Formula & Space group & Functional & Remark & Formation energy [eV/atom] \\
\hline
In$_3$Ga$_4$Sb$_7$ & R3m & DFT-LDA & doubtful: it includes the strain energy of another functional's geometry & -0.07 \\